Calculated properties

According to PW91, a two-dimensional crystal of CdCl2 (cadmium chloride) has a CBM depth below vacuum of 4.2 eV.

According to DFT (r2SCAN), a two-dimensional crystal of HfSeTe (+2.4% biaxial strain in its plane) (remark: doubtful) has a CBM depth below vacuum of 4.6 eV.